First-principles data

[HSE06 hybrid DFT] Cs₂CdGeTe₄(100) slab in I4̄2m, #121, 4.5 Å thick: γ_surf = 0.16 J/m²
[DFT-LDA] fluorite-type americium dioxide, phosphorus substituting for oxygen, substituted fraction x = 1/16: cell spin magnetic moment = 39 μB, maximum spin magnetic moment on a single atom = 5.005 μB
[r2SCAN meta-GGA] Ni₃Ga₇ intermetallic in Im3̄m, #229, neutral nickel self-interstitial, supercell of 40 atoms: average DOS within approximately ±0.4 eV of the Fermi level = 0.274 states/eV per atom
[r2SCAN meta-GGA] BaSr₂Te₂S in C2/c, #15: directionally averaged hole effective mass (harmonic mean) = 0.451 mₑ, Hill-averaged shear modulus GH = 22.99 GPa, aggregate Young's modulus Y (VRH) = 57.10 GPa, formation energy referenced to the C2/c phases of BaSr₂S₃ and BaSr₂Te₃ = 44.48 meV/atom, Poisson's ratio (Voigt–Reuss–Hill average) = 0.242, polycrystalline longitudinal sound velocity = 3.848 km/s
[DFT (PBEsol)] Sn3Ge4C in R3m: ΔEf = 0.36 eV per atom
[vdW-DF] In₂Al intermetallic in Fddd, #70 (remark: doubtful): average DOS within approximately ±0.4 eV of the Fermi level = 0.400 states/eV per atom
[r²SCAN+rVV10] FeTi₂Si₂ (iron titanium silicide) in P4/mbm, #127, (100) slab, 9.0 Å thick (remark: doubtful): work function Φ = 4.11 eV
[BEEF-vdW] Mn₄PdNi₅ intermetallic in Pmmm, #47: net magnetic moment μ = 1.81 μ_B/atom